compound & theory & remark & migration energy of the substitutional manganese–iridium vacancy complex along [1-10] [eV] & migration energy of the substitutional manganese–iridium vacancy complex along [33-2] [eV] \\
\hline
Mn transport along the Σ11 (113)/[1-10] symmetric tilt grain boundary in face-centred cubic Ir & r2SCAN & this method missed its lab check & 1.40 & 2.48 \\